{"compound": "Ti₄Co₃Pd", "space_group": "R3̄m", "method": "MACE-MPA-0 (machine-learned potential)", "G_H [GPa]": 17.87, "Young's modulus (Voigt–Reuss–Hill average) [GPa]": 51.61, "elastic tensor component C11 [GPa]": 197.5, "elastic tensor component C12 [GPa]": 137.8, "elastic tensor component C13 [GPa]": 123.1, "elastic tensor component C33 [GPa]": 220.3}
{"compound": "MgSc₃Ni₂", "space_group": "P4/mmm", "method": "SevenNet-l3i5 (machine-learned potential)", "bulk modulus B [GPa]": 68}
{"compound": "TiFeAs", "space_group": "P6̄2m", "method": "r²SCAN", "cell volume per atom [Å3/atom]": 13.3}
{"compound": "Zn₄Ge₄TeSe₃", "space_group": "P3m1", "method": "r²SCAN", "density of states N(E) averaged over approximately E_F ± 0.4 eV [states/eV per atom]": 0.340}
{"compound": "InGa₃Al₂As₂Sb₄", "space_group": "P1", "method": "PBEsol", "median optical transition energy [eV]": 3.111, "enthalpy of mixing ΔH_mix from the Cm end members Ga₂AlAsSb₂ and In₂AlAsSb₂ [meV atom⁻¹]": -0.914}
{"compound": "Ga₇As₆Sb", "space_group": "Cm", "system": "neutral point defect V(Ga) (site 2 of 7), 42-atom cell, μ_i = μ_i(pure element)", "method": "PET-OMat-S (machine-learned potential)", "energy of formation [eV]": 2.85}
{"compound": "Rb₂LiAlH₆", "space_group": "Fm3̄m", "system": "(110) facet, thickness t = 11.3 Å", "method": "TM", "remark": "doubtful: it includes the strain energy of another functional's geometry", "surface formation energy [J/m2]": 0.47}
{"compound": "BaTiAs₂O₈", "space_group": "P3̄", "system": "point defect Sn(As), 1 out of 6", "method": "r²SCAN", "remark": "doubtful: the cell's symmetry or starting geometry may have kept it from a lower structure", "calculated widest gap in the density of states around E_F [eV]": 3.030, "calculated E_gap (HOMO-LUMO) [eV]": 0.000}
{"compound": "Cu2O3", "space_group": "Fdd2", "system": "(110) surface, 14.9 Å film", "method": "LDA", "EA [eV]": 7.40}
{"compound": "AuCu₂GeTe₄", "space_group": "I4̄2m", "system": "neutral point defect V(Cu), 32-atom cell, μ_i = μ_i(pure element)", "method": "PBEsol", "energy of formation [eV]": 0.57}
{"compound": "Mn2Fe2Co3", "space_group": "I4/mmm", "method": "r²SCAN", "cell volume per atom [Å3/atom]": 11.3}
{"compound": "CaAgCuSi₂", "system": "film with its surfaces parallel to the (100) planes, roughly 8 Å in thickness, outermost Ag sites occupied by Pd", "method": "PBEsol", "density of states N(E) averaged over approximately E_F ± 0.2 eV [states/eV per atom]": 0.511}
{"compound": "CsAlSe₂", "space_group": "C2/c", "system": "(001) facet, thickness t = 11.1 Å", "method": "r²SCAN", "ionization potential [eV]": 5.36}
{"compound": "ScIn4N5", "space_group": "Cm", "method": "r²SCAN", "a-axis lattice constant [Å]": 11.66, "unit-cell parameter b [Å]": 3.523, "c [Å]": 8.604}
{"compound": "Y₂IrNi", "space_group": "Amm2", "method": "MACE-MPA-0 (machine-learned potential)", "remark": "without LO-TO splitting", "highest phonon wavenumber at q = 0 (without LO–TO splitting) [cm^-1]": 171}
{"compound": "scheelite-type barium molybdate", "system": "point defect Mg(Mo), 1 out of 4", "method": "PBEsol", "remark": "doubtful", "net magnetic moment of the simulation cell (spin only) [μ_B]": 4, "maximum site-projected spin moment [μ_B]": 0.896}
{"compound": "Co₆BSn₂", "space_group": "Fm3̄m", "method": "LDA", "density of states N(E) averaged over approximately E_F ± 0.4 eV [states/eV per atom]": 1.143, "maximum site-projected spin moment [μ_B]": 0.000}
{"compound": "LaMo23Ir8", "space_group": "I-4m2", "method": "r²SCAN+SOC", "remark": "doubtful: the cell's symmetry or starting geometry may have kept it from a lower structure", "density of states N(E) averaged over approximately E_F ± 0.4 eV [states/eV per atom]": 1.053}
{"compound": "Y₂Cu₂Ga", "space_group": "C2/c", "system": "(010) facet, thickness t = 5.4 Å", "method": "PBEsol", "density of states N(E) averaged over approximately E_F ± 0.2 eV [states/eV per atom]": 0.968}
{"compound": "AgTlO₂", "space_group": "R3̄m", "system": "(112̄0) facet, thickness t = 5.1 Å", "method": "HSE06", "calculated E_g [eV]": 1.39}
{"compound": "Hf₅VRu₄", "space_group": "P4/mmm", "system": "(110) facet, thickness t = 9.1 Å", "method": "HISS", "net magnetic moment μ [Bohr magnetons per atom]": 0.15}
{"compound": "Hf2NiSi3", "space_group": "Fmmm", "system": "neutral Si-on-Ni antisite, 36-atom cell", "method": "PBEsol", "density of states N(E) averaged over approximately E_F ± 0.4 eV [states/eV per atom]": 0.325}
{"compound": "Mg₂Zn₈Se₂Te₃S₅", "space_group": "Pm", "method": "SevenNet-l3i5 (machine-learned potential)", "formation energy from the elements [eV/atom]": -0.77}
{"compound": "Au₃Cu₂", "space_group": "I4/mmm", "method": "BEEF-vdW", "remark": "doubtful: it includes the strain energy of another functional's geometry", "formation energy from the elements [eV/atom]": -0.01}